Calculated properties

Within RPBE//rev-vdW-DF2, the loss of one O atom from adsorbed HCOOH to the Mo(110) surface, leaving CHOH* and O*, at a CH2CHCHCH2 precoverage of 1.8 per nm² (1.12 nm² of surface per periodic cell) (remark: the layer has a lower arrangement that the search missed; the barrier may be too high, as the path starts above the reactants' lowest state) is found to have a barrier height from the adsorbed reactant to the transition state of 0.26 eV, a reverse barrier referenced to the products adsorbed separately of 1.55 eV and a transition-state energy relative to that on the clean surface, both referenced to the gas phase of 0.01 eV.